With r2SCAN+U, we obtain for the AlCrF6(01-12) surface (R-3, rhombohedral) (outermost layer F, subsurface 2 F) a surface energy of 0.87 J/m2.

With r2SCAN with HSE06 band edges, we obtain for a vacancy on the N sublattice in ScGa3N4 (Cm, monoclinic) (2a site at (0.06, 0, 0.71)) (remark: further charges may be stable) a (+3/+2) charge transition level above the VBM of 0.64 eV, a (+3/+2) charge transition level below the CBM of 2.75 eV, a (+2/+1) charge transition level above the VBM of 0.91 eV, a (+2/+1) charge transition level below the CBM of 2.48 eV, a (+1/0) charge transition level above the VBM of 2.71 eV and a (+1/0) charge transition level below the CBM of 0.68 eV.

Calculations on C on Ga's site next to S on N's site in wurtzite GaN (P63mc) with HSE06 hybrid DFT (remark: the host may rearrange around C_Ga–S_N(0)) yield a (+1/0) charge transition level above the VBM of 3.06 eV and a (+1/0) charge transition level below the CBM of 0.14 eV.

With r2SCAN with HSE06 band edges, we obtain for an Ir substitutional on Zn in B4 ZnO (remark: further charges may be stable) a zero-phonon line for electron capture in charge state +3 of 1.83 eV, a Franck-Condon shift dFC for capture of an electron by a center of charge +3 of 0.91 eV, an average phonon energy ⟨ħω⟩ for electron trapping at a defect of charge +3 of 66 meV, a lower limit on the Huang–Rhys factor for electron capture by a center of charge +3 of 13.8, a classical activation energy for non-radiative electron capture by a centre of charge +3 of 0.23 eV and a PL band maximum ħω_max for radiative capture of a CBM electron in charge state +3 of 0.92 eV.

Calculations on the brownmillerite-type Sr2Fe2O5(110) surface (Ima2, orthorhombic) (outermost layer a half layer of Fe, subsurface SrO) with r2SCAN+U yield a surface energy of 1.20 J/m2.

With r2SCAN+U, we obtain for the orthorhombic TmFeO3(121) surface (outermost layer O, subsurface 2 O, O and O) a surface energy of 1.40 J/m2.

With r2SCAN meta-GGA, we obtain for the BaCu2Ga(0001) surface (R-3m, rhombohedral) (outermost layer Ba, subsurface Cu) a workfunction of 2.72 eV.

Experiment gives SiC (6H, P63mc) an electron affinity of 3.45 eV. With HSE06 hybrid DFT, we obtain for the (11-20) surface of 24R-SiC (R3m) (ending in SiC over SiC, from the bulk band edges) a conduction band minimum below the vacuum level of 3.90 eV.

Calculations on the Ca2BiFeO6(110) surface (C2/m, monoclinic) (outermost layer a half layer of Bi, subsurface O) with r2SCAN+U yield a depth of empty surface states below the conduction band minimum of 0.94 eV and a direction-averaged surface stress (tensile positive) of 1.3 N/m.

Calculations on the Fe2GeO4(110) surface (I41/a, tetragonal) (outermost layer a half layer of Fe2O4, subsurface Ge, from the bulk band edges) with r2SCAN+U yield a conduction band minimum below the vacuum level of 4.65 eV.

Calculations on a dilute Sn solute in Mg17Al12 (I-43m) with r2SCAN meta-GGA (remark: it replaces Al) yield a solution energy E_sol at solute saturation of 0.81 eV and a solute misfit volume of 9.9 Å³ per solute atom.

With r2SCAN+rVV10, we obtain for TiSiTe (P4/nmm, tetragonal) a lattice strain on going from bulk to free-standing monolayer of -0.3 %, a bulk interlayer spacing of 9.63 angstrom and a minimum interlayer atom–atom distance of 3.96 angstrom.

Calculations on Al on Si's site in ZrSiO4 (I41/amd) with r2SCAN with HSE06 band edges (remark: further charges may be stable) yield an unpaired electron number in the q = 0 state of 1 and an unpaired electron number in the q = -1 state of 0.00.

Calculations on a native Al interstitial in Lu3AlO6 (Cmc21, orthorhombic) (growth conditions most conducive to defect formation) with r2SCAN with HSE06 band edges yield a defect formation energy with EF halfway between the VBM and CBM of 2.46 eV.

Calculations on interstitial Ge in rutile GeO2 (P42/mnm) with r2SCAN with HSE06 band edges (remark: further charges may be stable) yield a (+4/+2) charge transition level above the VBM of 2.39 eV, a (+4/+2) charge transition level below the CBM of 1.35 eV, a (+2/+1) charge transition level above the VBM of 3.65 eV, a (+2/+1) charge transition level below the CBM of 0.09 eV, a (+1/0) charge transition level above the VBM of 3.71 eV and a (+1/0) charge transition level below the CBM of 0.02 eV.

With r2SCAN meta-GGA, we obtain for the ScTi2N(100) surface (Cmmm, orthorhombic) (outermost layer ScTi2N, subsurface ScTi2N) a direction-averaged surface stress (tensile positive) of 1.1 N/m.

Calculations on a configurationally random alloy of Y0.267Zr0.733Si (Cmcm, orthorhombic) with r2SCAN meta-GGA yield a V/N of 18.6 Å3/atom.

With r2SCAN+U, we obtain for the Ca3Mo2O7(110) surface (Cc, monoclinic) (outermost layer O (out of CaO), subsurface Ca (out of CaO) and MoO2, from the bulk band edges) a conduction band minimum below the vacuum level of 2.48 eV.

Calculations on the LaMnCuGe2(101) surface (I-4m2, tetragonal) (outermost layer Mn, subsurface Ge and, on the other side, outermost layer La, subsurface Cu) with r2SCAN meta-GGA yield a γ_avg of 1.36 J/m2 and a mean surface stress (fxx + fyy)/2 (tension positive) of 1.1 N/m.

Calculations on Rb vacancy in Rb2TbScTe4 (P2/m) (site 1a at 0 0 0) with DD-RSH-CAM (remark: further charges may be stable; 4f levels left out) yield a (0/-1) charge transition level above the VBM of 0.10 eV and a (0/-1) charge transition level below the CBM of 2.00 eV.

Calculations on the fluorite-type CoF2(331) surface (outermost layer F, subsurface Co, from the bulk band edges) with HSE06 hybrid DFT yield an ionization potential (IP) of 7.68 eV.

Calculations on a configurationally random alloy of Cu2CdSnSeS3 (I-42m, tetragonal) with HSE06 hybrid DFT yield a calculated VBM–CBM gap of 0.97 eV.

Calculations on the (110) surface of YMgScSe4 (Imma) (ending in half a plane of Mg over Se, from the bulk band edges) with r2SCAN+rVV10 yield an ionization potential (IP) of 5.74 eV.

Calculations on a substitutional S dopant paired with a substitutional C dopant in Ge-I with HSE06 hybrid DFT (remark: shallow levels aren't counted) yield a most positive stable net charge of 1 e and a most negative thermodynamically stable charge state of 0 e.

Calculations on Al at infinite dilution in Y6Co2Ga (Immm, orthorhombic) with r2SCAN meta-GGA (remark: it replaces Ga; with a chemical potential of -1.67 eV for the replaced atom) yield an enthalpy of solution from the pure element of -1.30 eV.

With r2SCAN meta-GGA, we obtain for a dilute Ga solute in Ti2Ge3Si (Pmma) (remark: it replaces Si) a solution energy E_sol at solute saturation of -0.44 eV and a solute misfit volume of 1.2 Å³ per solute atom.

Calculations on the (111) surface of Heusler Co2NbAl (Fm-3m) (ending in half a plane of Al over Co) with r2SCAN meta-GGA yield a workfunction of 4.55 eV.

Calculations on a Si substitutional on B in K3BAs2 (C2/c, monoclinic) with r2SCAN+rVV10 with HSE06 band edges yield a FWHM at 300 K of the luminescence from hole capture by a centre of charge -1 of 0.41 eV.

Calculations on the Sr3In11(100) surface (Immm, orthorhombic) (outermost layer Sr3In11, subsurface Sr3In11) with r2SCAN meta-GGA yield a direction-averaged surface stress (tensile positive) of 1.8 N/m.

With HSE06 hybrid DFT, we obtain for a Si substitutional on As in BeAs2 (C2/c, monoclinic) (8f site, fractional coordinates 0.24, 0.31, 0.25) a (0/-1) charge transition level above the VBM of 0.03 eV and a (0/-1) charge transition level below the CBM of 0.98 eV.

With r2SCAN+rVV10 with HSE06 band edges, we obtain for a vacancy on the Te sublattice in Bi6SiTe10 (R-3m, rhombohedral) (multiplicity 6, Wyckoff letter c, fractional position 0, 0, 0.18) (remark: further charges may be stable; By its imaginary polar vibration the perfect crystal would distort at 0 K, and these numbers are for the undistorted form) a luminescence band width at 300 K for capture of an electron by the defect with charge +1 of 0.27 eV.

Calculations on the CoCu3Al4(001) surface (P4/mmm, tetragonal) (outermost layer Cu, subsurface Al, Cu, Al and Co) with r2SCAN meta-GGA yield a workfunction of 4.08 eV.